DFT results

According to vdW-DF, NbTaAsP (space group No. 44) (under biaxial strain of +1.5% in the (001) plane) has a mean Fermi velocity of 3.351 10⁵ m/s.

According to DFT (PBEsol), MoHfN2 (space group No. 164) has a mean Fermi velocity of 3.928 10⁵ m/s.

According to DFT (PBE), TaN (space group No. 194) (remark: doubtful) has a mean Fermi velocity of 4.106 10⁵ m/s.

At the DFT-LDA level, tetra-auricupride (CuAu) ((001) plane strained biaxially by +1%, remaining dimensions unchanged) (remark: doubtful) shows a mean Fermi velocity of 9.479 10⁵ m/s and an energy relative to the unstrained cell of 3.598 meV/atom.

At the revPBE level, ZrN (space group No. 194) (under biaxial strain of +0.75% in the (10-10) plane) (remark: doubtful) shows a mean Fermi velocity of 4.524 10⁵ m/s.

At the WC level, SbZn3 (space group No. 221) (same cell size and shape as TiZn3) (remark: doubtful) shows a mean Fermi velocity of 12.60 10⁵ m/s.

At the BLYP level, FeNi3 (space group No. 225) shows a mean Fermi velocity of 2.527 10⁵ m/s and a largest spin moment on one atom of 2.807 μB. When FeNi3 (Cu3Au type (L1_2), Pm-3m) is measured, the ordered moment is 2.97 μB (for Fe, 298 K, neutron diffraction and magnetization).

According to DFT (PBEsol), TiZrN2 (space group No. 187) (under biaxial strain of -0.75% in the (0001) plane) (remark: doubtful) has a mean Fermi velocity of 4.343 10⁵ m/s.